Simulation summary

formula	space group	functional	average volume per atom [Å³/atom]
Fe3Au8	C2/m	r2SCAN meta-GGA	16.3
Sc4HfNi5	P4/mmm, no. 123	MACE-MPA-0 (machine-learned potential)	16.1